{"compound": "intermediate of the gas-phase reaction MoOCl4 + Si(OSiH3)3 → MoCl4 + Si(O)(OSiH3)3", "system": "doublet, with both the old and the new bonds; second reactant: a molecular model of an E′ centre, which is a threefold Si with an unpaired electron; surface modeled: silica", "method": "ωB97M-V//ωB97X-D3(BJ)", "remark": "not checked against measurements", "H − H(separated reactants) at 298 K [kJ mol⁻¹]": -373.4}
{"compound": "reactant complex of the gas-phase reaction Ru(EtCp)(dmpd) + Si(OH)(NH2)3 → Ru(OSi(NH2)3)(EtCp) + Hdmpd", "system": "singlet; second reactant: a molecular model of a silanol on nitride; surface modeled: silicon nitride; Hdmpd: 2,4-dimethyl-1,3-pentadiene, dmpd: 2,4-dimethylpentadienyl", "method": "r²SCAN-D4//ωB97X-D3(BJ)", "remark": "not checked against measurements", "H − H(separated reactants) at 298 K [kJ mol⁻¹]": -36.1}